Simulation summary

Crystal; Space group; Method; Remark; Mixing enthalpy with respect to I4/mmm Ca₂ZnN₂ and I4/mmm Sr₂ZnN₂ [meV per atom]
Zn₂CaSr₃N₄; Amm2; DFT-r2SCAN; doubtful: it includes the strain energy of another functional's geometry; 20.20
Zn₂Ca₃SrN₄; Amm2; PW91; doubtful: it includes the strain energy of another functional's geometry; 22.62